{"formula": "orthorhombic Ba2Sn3Sb6", "sg": "Pnma", "xc": "HSE06 hybrid DFT", "calculated bandgap [eV]": 0.30}